First-principles data

Crystal & Symmetry & Case & Theory & Frequency ω at which the normalized cumulative κL of 100 nm grains reaches 50% [cm^-1] & Frequency ω at which the normalized cumulative κL of 100 nm grains reaches 90% [cm^-1] \\
\hline
double perovskite Ba2NiMoO6 & Fm-3m & T = 300 K & r²SCAN+U & 92 & 289 \\
Cu1 F6 Fe1 Ni1 & P4_2nm & T = 300 K & r²SCAN+U & 85 & 209 \\
ordered Mg0.25Cd0.75O & P-43m & T = 300 K & DFT-r2SCAN & 62 & 113 \\
beta-HfNI & - & T = 600 K & r²SCAN+rVV10 & 76 & 133 \\